Sc3As2Se (Immm)
functional: r2SCAN+SOC
formation energy: -1.75 eV/atom

trigonal Ga2Zn2ScSr (P-3m1)
functional: LDA
formation energy: -0.52 eV/atom

orthorhombic ordered Zn0.5Hg0.5S (Pmn2_1)
functional: vdW-DF3-opt2
formation energy: -0.47 eV/atom

Mg2Zn3S3Se2 (R3m)
functional: PET-MAD-S 1.6 (machine-learned potential)
formation energy: -1.16 eV/atom

tetragonal ordered Sn0.2Si0.8C (I-4)
functional: PET-OMAD-S (machine-learned potential)
formation energy: -0.03 eV/atom

tetragonal BiSn3In2Au4Sb2 (I-42m)
functional: PET-MAD-S 1.6 (machine-learned potential)
formation energy: -0.07 eV/atom

trigonal Zn3Se2Te (P3m1)
functional: PBEsol
formation energy: -0.55 eV/atom

tetragonal AgPdBa2C (P4/mmm)
functional: SOGGA
formation energy: 0.01 eV/atom

rhombohedral Ga2In5As3Sb4 (R3m)
functional: PBEsol
formation energy: -0.10 eV/atom

rhombohedral Bi2Sr3O4Te2 (R-3m)
functional: r2SCAN+D4
remark: doubtful: it includes the strain energy of another functional's geometry
formation energy: -1.81 eV/atom

monoclinic BiSbSeTe2 (P2/m)
functional: LDA
formation energy: -0.23 eV/atom

NiRh3Zr8 (P422)
functional: HSE06
formation energy: -0.56 eV/atom

orthorhombic Cd2Be2SeTe3 (Amm2)
functional: r2SCAN+SOC
formation energy: -0.51 eV/atom

tetragonal In2Zn (I4/mcm)
functional: LDA
formation energy: 0.03 eV/atom

Re2MoS5Se (Cm)
functional: HSE06+D3(BJ)
formation energy: -0.66 eV/atom

Mg2HfZrRh4 (P4/mmm)
functional: PBEsol
formation energy: -0.79 eV/atom